PBE predicts that Zr2TiSi3O12 (P2) has an average distance between Ti and its 4 nearest neighbours of 1.819 Å and an average distance between Zr and its 4 nearest neighbours of 1.980 Å.
PBE predicts that TiSiN2O (No. 9) has an average distance between Ti and its 4 nearest neighbours of 1.898 Å.